Simulation summary

When neutral Cd on the Ni site in NiCdF6 (R-3) (supercell of 32 atoms) is calculated with r2SCAN, the net spin moment of the cell is 1.999 μB and the largest spin moment on one atom is 0.317 μB.
We ran r2SCAN on Mg4NbRh5 (P4/mmm) and found that its density of states within about 0.4 eV of the Fermi level is 0.529 states/eV per atom.
When the (010) facet of TaRh2 (Cmcm) (t_film = 11.9 Å) is calculated with r2SCAN, the work function is 4.68 eV.
We ran r2SCAN on the (100) surface of Ti3MoN2 (C2/m) (8.5 Å film) and found that its mean distance to the nearest neighbour is 2.061 Å, its distance between the film's outermost nuclei is 6.702 Å and its shortest distance between two atoms is 2.001 Å.
When the (100) facet of SrNi2ZnF8 (Cmmm) (t_film = 10.2 Å) is calculated with r2SCAN, the magnetic moment is 0.33 μB/atom.
We ran rSCAN on Ba3PbO4 (Amm2) (remark: doubtful: it includes the strain energy of another functional's geometry) and found that its formation energy is -2.36 eV/atom.
We ran PBEsol+DMFT on Nb2WSi6 (C222) and found that its largest lasting moment of a d shell in the paramagnet is 0.075 μB, its largest instantaneous moment of a d shell is 1.707 μB and its mass enhancement of the quasiparticles is 1.050.
We ran HSE06 on a substitutional Tl impurity at the Ga site in Pt4Zn3Ga (C2/m) (on 1 of 4 sublattice sites) and found that its density of states within about 0.4 eV of the Fermi level is 0.179 states/eV per atom.
When the (001) facet of TiTaMo2 (Cmcm) (t_film = 4.5 Å) is calculated with HSE06, the theoretical band gap is 0.00 eV.
We ran r2SCAN on Ca2Pt2GaSn3 (Cm) and found that its density of states within about 0.2 eV of the Fermi level is 0.302 states/eV per atom, its shear modulus (Hill average) is 35.54 GPa, its Young's modulus (Hill average) is 91.63 GPa, its Poisson's ratio (Hill average) is 0.289, its longitudinal speed of sound in a polycrystal is 3.755 km/s and its transverse speed of sound in a polycrystal is 2.045 km/s.
When neutral Nb on the Hf site (site 1 of 3) in Hf3NbC2Si2 (P3m1) (supercell of 32 atoms) is calculated with OFR2, the density of states within about 0.4 eV of the Fermi level is 0.391 states/eV per atom.
We ran r2SCAN+D3(BJ)-ATM on the (010) facet of MgZnTe2 (Pna2_1) (t_film = 8.9 Å) and found that its electron affinity is 2.98 eV.
We ran BLYP on Re substituting for Mo in NbMoCr4 (F-43m) (1 in 4) (remark: doubtful: it includes the strain energy of another functional's geometry) and found that its substitution energy is -0.13 eV.
When the (010) facet of Ti4Ni2P3 (Amm2) (t_film = 10.7 Å) is calculated with HSEsol, the theoretical band gap is 0.00 eV.
We ran r2SCAN on a neutral Mg vacancy defect (site 1 of 4) in Mg4CdZn3O8 (P1) (pure-element reservoirs, 32-atom supercell) and found that its formation energy is 8.68 eV.
When a substitutional Ge impurity at the Ga site in a sheet of GaAlSe3 (on 1 of 6 sublattice sites) is calculated with PBEsol (remark: doubtful), the ionization potential is 5.06 eV.
When the (100) facet of TaAlB (Cmcm) (t_film = 9.9 Å) is calculated with r2SCAN, the mean distance to the nearest neighbour is 2.201 Å, the distance between the film's outermost nuclei is 8.417 Å and the shortest distance between two atoms is 1.696 Å.
When Cu4Ge2SeS5 (P1) is calculated with SevenNet-0+D3(BJ) (machine-learned potential), the volume is 18.5 Å³/atom.
We ran r2SCAN on a (100) slab of VWRu (thickness ~8 Å, Ni replacing the outermost Ru atoms) and found that its work function is 3.73 eV.
We ran LDA on a neutral Ru-on-Al antisite (10-fold site) in RuPtAl4 (R-3m) (24-atom cell) and found that its density of states within about 0.4 eV of the Fermi level is 0.565 states/eV per atom.
We ran TASK on a substitutional Nb impurity at the Hf site in a sheet of HfSHBr (on 1 of 9 sublattice sites) and found that its theoretical widest gap near the Fermi level is 1.792 eV and its theoretical gap between filled and empty levels is 0.000 eV.
We ran r2SCAN+SOC on the (100) facet of Au2CuSn3 (C2/m) (t_film = 19.5 Å) (remark: doubtful: it includes the strain energy of another functional's geometry) and found that its surface energy is 0.87 J/m2.
When RbNa2SbO4 (I-42m) is calculated with r2SCAN, the formation energy is -1.74 eV/atom.
We ran HISS on the (001) facet of B19 MoRh (t_film = 19.1 Å) and found that its theoretical band gap is 0.00 eV. In experiments on bulk MoRh (phase not stated), the band gap is 0 eV (a metal, no gap).